Computed values

Na2AgCl3(010) slab in Immm, thickness t = 11.1 Å | DFT-HSE06 | mean NN distance: 2.768 Å | separation of the film's two opposite outermost atomic planes: 8.608 Å | closest atom–atom distance: 2.748 Å
Nb3Rh in Pm-3n, W substituting for Nb, 16.7% W | vdW-DF-cx | density of states N(E) averaged over approximately EF ± 0.4 eV: 0.981 states/eV per atom
Y4CNO2 in I4/mmm, neutral missing C atom, 32-atom host supercell, chemical potentials taken from the elemental phases | DFT-r2SCAN | E_form: 2.0 eV
ordered In0.5Ga0.5S0.5Se0.5(110) slab in Pmn21, thickness t = 11.8 Å | PBEsol+D3 (remark: doubtful: the cells may differ in a second way, such as a distortion that only some of them made, so their differences needn't come from the stated change) | electron affinity χ: 3.8 eV
ordered InP0.75Sb0.25 in R3m, neutral missing Sb atom, 32-atom supercell | HISS | calculated HOMO-LUMO gap: 0.000 eV
Ti3Nb3Ge2Si(10-10) slab in P-62m, thickness t = 5.9 Å | r²SCAN+SOC | calculated energy band gap: 0.0 eV
Co3Zn in R-3m | DFT-PBEsol | density of states N(E) averaged over approximately EF ± 0.2 eV: 1.030 states/eV per atom | mean Fermi velocity ⟨vF⟩: 2.851 10⁵ m/s | near-EF spin polarization: -59.97 % | GH: 79.54 GPa | Young's modulus (Voigt–Reuss–Hill average): 210.4 GPa | c11: 346.7 GPa
LiMn3S4F2 in P-3m1, P incorporated on the S sublattice (3-fold site), on 1 of 12 sublattice sites | r²SCAN+rVV10 (remark: doubtful: it includes the strain energy of another functional's geometry) | substitution energy: 1.8 eV